Computed values

Compound & Space group & Case & Theory & Remark & Result \\
\hline
NbRhSi & Pnma, #62 & neutral silicon-on-rhodium antisite defect, 24-atom supercell & r2SCAN & - & density of states N(E) averaged over approximately E$_{F}$ ± 0.4 eV 0.443 states/eV per atom \\
In2Ga5P7 & Cm & - & HISS & - & calculated max. energy gap near E$_{F}$ 2.460 eV; calculated E$_{LUMO}$ − E$_{HOMO}$ 2.460 eV \\
ZrTiGeSi$_{3}$ & C2, #5 & - & r2SCAN & - & enthalpy of formation -0.5 eV atom⁻¹ \\
Co11PbSi4 & Pm-3m & - & PBEsol & - & magnetic moment 0.8 μ_B/atom \\
Nb$_{2}$Mo(001) & I4/mmm, #139 & 19.4 Å thick film & WC & doubtful: it includes the strain energy of another functional's geometry & surface energy σ 2.8 J/m² \\
YCo2Ga2 & I4/mmm & Ta substituting for Y, 1 in 5 & PET-OMAD-S (machine-learned potential) & - & substitutional energy 2.6 eV \\
CaNi$_{2}$Ga$_{2}$(100) & I4/mmm, #139 & 4.1 Å thick film & LDA & doubtful: it includes the strain energy of another functional's geometry & surface energy σ 1.4 J/m² \\
YScInN3 & Pmmn & - & PET-OMat-S (machine-learned potential) & - & minimum optical phonon frequency ω$_{min}$ at the Γ point (imaginary modes negative) 81.32 cm⁻¹ \\
Au3Ag4In2 & C2/m & (100) surface, 8.8 Å film & r2SCAN & - & average nearest-neighbor distance ⟨d$_{NN}$⟩ 2.835 Å; separation of the film's two opposite outermost atomic planes 7.503 Å; min. internuclear distance 2.805 Å \\
La$_{6}$AlSb$_{2}$ & - & (10$\bar{1}$0)-oriented film, thickness: approx. 7 Å, indexing: ordered cell, substitution: Y for outermost La & HSE06 & - & density of states N(E) averaged over approximately E$_{F}$ ± 0.2 eV 1.391 states/eV per atom \\
CsAsH(010) & C2/m, #12 & 14.1 Å thick film & PBEsol & - & surface energy σ 0.4 J/m² \\
NbRuNiAl & I$\bar{4}$m2, #119 & - & r²SCAN+rVV10 & - & density of states N(E) averaged over approximately E$_{F}$ ± 0.4 eV 0.609 states/eV per atom \\
Cd$_{2}$ZnSe$_{3}$ & P3m1, #156 & substitutional silver impurity at the cadmium site (site 2 of 2), 1 in every 8 substituted & MACE-MPA-0 (machine-learned potential) & - & substitutional energy 1.1 eV \\
Fe$_{4}$As$_{4}$TeSe$_{3}$ & P1, #1 & - & PBEsol & - & enthalpy of formation -0.4 eV atom⁻¹ \\
Ag$_{4}$Cl$_{2}$IBr & I$\bar{4}$, #82 & - & HSE06 & doubtful: it includes the strain energy of another functional's geometry & mixing energy relative to Ag$_{2}$ClBr and Ag$_{2}$ClI in the I$\bar{4}$2d structure 0.160 meV/atom \\
Hf$_{5}$Te$_{4}$ & I4/m, #87 & - & HSE12s & - & density of states N(E) averaged over approximately E$_{F}$ ± 0.4 eV 0.474 states/eV per atom \\
AgGeSiP$_{3}$ & Cm, #8 & - & PET-MAD-S 1.6 (machine-learned potential) & - & G$_{H}$ 35.05 GPa; E$_{VRH}$ 91.18 GPa; Poisson's ratio (Voigt–Reuss–Hill average) 0.301; isotropic aggregate V$_{P}$ 5.451 km s⁻¹; polycrystalline transverse sound velocity 2.910 km s⁻¹; Debye temperature derived from elastic moduli 355.6 K \\
TaSnS$_{4}$ & C2/m, #12 & nanosheet, 1L & LDA & - & density of states N(E) averaged over approximately E$_{F}$ ± 0.2 eV 0.428 states/eV per atom \\
Pd$_{3}$Au$_{3}$Ga$_{2}$ & P$\bar{6}$2m, #189 & substitutional nickel impurity at the palladium site, 1 in every 9 substituted & r²SCAN+rVV10 & - & substitutional energy 0.7 eV \\
La$_{2}$YIn$_{3}$Te$_{6}$(010) & C2/m, #12 & 20.0 Å thick film & r²SCAN+SOC & - & EA 3.1 eV \\
CaV$_{2}$Ga$_{4}$(101) & I4/mmm, #139 & 4.0 Å thick film & r2SCAN & - & average nearest-neighbor distance ⟨d$_{NN}$⟩ 2.466 Å; separation of the film's two opposite outermost atomic planes 2.588 Å; min. internuclear distance 1.849 Å \\
Cs2SnZn2Te4 & C2/m & (010) surface, 4.5 Å film & HSE06 & - & ionization energy 4.6 eV \\
La$_{2}$Ir$_{4}$GaAs$_{3}$ & P$\bar{4}$m2, #115 & - & HSE06 & - & density of states N(E) averaged over approximately E$_{F}$ ± 0.4 eV 0.395 states/eV per atom \\
Sn$_{3}$PtS$_{3}$Se$_{5}$ & P3m1, #156 & substitutional bismuth impurity at the platinum site, 1 in every 4 substituted & optB86b-vdW & doubtful: it includes the strain energy of another functional's geometry & substitutional energy 0.9 eV \\